Computed values

crystal, system, theory, remark, result
gas-phase reaction BH2F → BF + H2, -, rev-vdW-DF2//PBE0-D3(BJ), the same calculation in ωB97M-V missed its lab check on main-group barriers, "activation enthalpy ΔH‡ at 298 K, one step 363.4 kJ mol⁻¹"
gas-phase reaction SiCl4 + NH3 → SiCl3(NH2) + HCl, -, CCSD(T)//PBE0-D3(BJ), not checked against measurements; the barrier from the reactants' complex may be much higher, "ΔH^‡ at 298 K for one step, referenced to isolated reactants 78.4 kJ mol⁻¹"
gas-phase reaction Zr(NMe2)3(NEtMe) → ZrH(NMe2)3 + MeN=CHMe, -, CCSD(T)//PBE0-D3(BJ), not checked against measurements; the saddle lies below the separated products, ΔH‡_298K for a single step 156.5 kJ mol⁻¹
gas-phase reaction TiF4 + H2O → TiF3(OH) + HF, -, CCSD(T)//PBE0-D3(BJ), not checked against measurements; the saddle lies below the separated products; the barrier from the reactants' complex may be much higher, "ΔH^‡ at 298 K for one step, referenced to isolated reactants 29.7 kJ mol⁻¹"
gas-phase abstraction pathway from AlH(CH3)2 + Cl to AlH(CH2)(CH3) + HCl, -, ωB97M-V//ωB97X-D3(BJ), this method missed its lab check on activation energies; the saddle lies below the separated products, "enthalpy of activation at 298 K (doublet pathway, from separated reactants) -39.3 kJ mol⁻¹"
gas-phase formation of WClF5 and SiH2ClF from WF6 and SiH2Cl2 via ligand exchange, -, CCSD(T)//ωB97X-D3(BJ), "not checked against measurements; its basis overbinds saddles with such heavy atoms, so the barrier is probably too low", activation enthalpy ΔH‡ at 298 K for the singlet pathway from isolated reactants 120.4 kJ mol⁻¹
the gas-phase reaction Sn(Me-amd)2 + H2O → Sn(OH)(Me-amd) + HMe-amd, "Me-amd: N,N'-dimethylacetamidinato", ωB97M(2)//PBE0-D3(BJ), not checked against measurements; the saddle lies below the separated products; the reactants first form a complex; the barrier from the reactants' complex may be much higher, "ΔH^‡ at 298 K for one step, referenced to isolated reactants -18.6 kJ mol⁻¹"
gas-phase reaction between NbF5 and SiH3 yielding NbF4 and SiH3F by abstraction, -, PBE0-D3(BJ)//ωB97X-D3(BJ), the same calculation in ωB97M-V missed its lab check on activation energies, "enthalpy of activation at 298 K (doublet pathway, from separated reactants) -4.1 kJ mol⁻¹"
gas-phase reaction ReO3(OiPr) → ReO3(OH) + propene, -, ωB97M(2)//PBE0-D3(BJ), not checked against measurements, ΔH‡_298K for a single step 185.1 kJ mol⁻¹
gas-phase oxidative addition Ir(EtCp) + NH3 → IrH(EtCp)(NH2), -, ωB97M-V//ωB97X-D3(BJ), this method missed its lab check on activation energies; strong spin-orbit coupling is left out, "Δ‡H at 298 K (triplet PES, referenced to separated reactants) -67.6 kJ mol⁻¹"
gas-phase reaction AsH2(OEt) → AsH3 + MeCHO, -, PBE0-D3(BJ), not checked against measurements, ΔH‡_298K for a single step 270.8 kJ mol⁻¹; one-step entropy change on activation at 298 K and 1 bar 3 J/(mol K)
gas-phase reaction MoCl5 + Si(NH2)4 → Mo(NHSi(NH2)3)Cl4 + HCl, second reactant: a molecular model of an amino group; surface modeled: silicon nitride, PBE0-D3(BJ)//ωB97X-D3(BJ) (ωB97X-V for some structures), "not checked against measurements; another of the model's groups binds in the highest saddle, which may lie too low", "enthalpy of activation at 298 K (doublet pathway, from separated reactants) -25.5 kJ mol⁻¹"